Calculations on tin(IV) selenide (space group R-3m, #166) with vdW-DF-cx yield a C13 of 15.55 GPa, a C33 of 24.15 GPa, a C44 of 7.80 GPa and a ν_VRH of 0.266. With DFT (PBEsol), we obtain for Al4C2SSe (space group I-4, #82) a C13 of 87.16 GPa, a C33 of 157.6 GPa, a C44 of 89.62 GPa, a ν_VRH of 0.262, a polycrystalline longitudinal sound velocity of 7.841 km/s and a polycrystalline transverse sound velocity of 4.455 km/s. With DFT (PBEsol), we obtain for LaTlSeTe (space group P-6m2, #187) a C13 of 26.66 GPa, a C33 of 57.07 GPa, a C44 of 20.83 GPa, a ν_VRH of 0.293, a polycrystalline longitudinal sound velocity of 2.951 km/s and a polycrystalline transverse sound velocity of 1.597 km/s. Calculations on CoPt5Zn4 (space group P4/mmm, #123) with rVV10 yield a C13 of 145.8 GPa, a C33 of 211.7 GPa, a C44 of 74.48 GPa, a largest local spin magnetic moment μ_spin of 2.000 μ_B, a magnetocrystalline anisotropy K per atom (K > 0 for an easy axis) of -0.174 meV/atom and a Ku of -1.894 MJ/m³. Calculations on Cu2Al (space group I4/mmm, #139) with DFT (PBEsol) yield a C13 of 118.5 GPa, a C33 of 216.6 GPa, a C44 of 106.8 GPa and a ν_VRH of 0.363. Calculations on NbMnPd6 (space group P4/mmm, #123) (at a pressure of 10 GPa) with r2SCAN meta-GGA yield a C13 of 190.9 GPa, a C33 of 318.0 GPa, a C44 of 130.8 GPa, a largest local spin magnetic moment μ_spin of 4.298 μ_B, a ν_VRH of 0.314 and a polycrystalline longitudinal sound velocity of 5.697 km/s. Calculations on W2CoPt9 (space group P4/mmm, #123) with r2SCAN meta-GGA yield a C13 of 223.1 GPa, a C33 of 374.0 GPa, a C44 of 135.7 GPa, a largest local spin magnetic moment μ_spin of 2.122 μ_B, a ν_VRH of 0.328 and a polycrystalline longitudinal sound velocity of 4.556 km/s. Calculations on MgLa2 (space group I4/mmm, #139) with DFT (PBEsol) yield a C13 of 26.99 GPa, a C33 of 33.91 GPa, a C44 of 26.93 GPa, a ν_VRH of 0.281, a polycrystalline longitudinal sound velocity of 3.131 km/s and a polycrystalline transverse sound velocity of 1.727 km/s.